Q: What does PBE+U give for lanthanum manganese oxide (La4Mn3O10) (I4/mmm, #139)?
A: The net spin moment is 0.77 Bohr magnetons per atom.